Sn3S2Se4, sheet by PBEsol → hole effective mass (harmonic mean over directions) 0.511 mₑ
TiS₂ (P3̄m1), two-dimensional crystal, N = 2 layers by LDA → work function φ 6.1 eV
LiAl (I4₁/amd), neutral Al monovacancy, 32-atom simulation cell, -0.75% equibiaxial strain parallel to (001) by r2SCAN (remark: doubtful: the k-mesh, or the interpolation on it, may be too coarse) → density of states within about 0.4 eV of the Fermi energy 0.162 states/eV per atom
ZrSnHf₄O₁₂ (I222) by PBE (remark: doubtful) → hole effective mass (harmonic mean over directions) 2.390 mₑ
YCo₂Ge₂ (I4/mmm), In-on-Ge substitution, substitution level 1/10 by PBEsol (remark: doubtful: the average over energy may be far from the value at the Fermi level itself, and can even change the other way) → density of states within about 0.4 eV of the Fermi energy 0.683 states/eV per atom
Fe₂CoNi (I4̄m2), (100) surface plane, thickness t = 3.5 Å by PET-OMat-S (machine-learned potential) → specific surface energy 2.4 J/m^2
W₃SiGe₅ (Fmm2) by SevenNet-l3i5 (machine-learned potential) → ΔE_f 0.0 eV/atom
HfTaN₂ (P6̄m2), neutral interstitial N, 36-atom supercell, referenced to the pure elements by SCAN (remark: doubtful: it includes the strain energy of another functional's geometry) → defect formation enthalpy ΔH_f 3.1 eV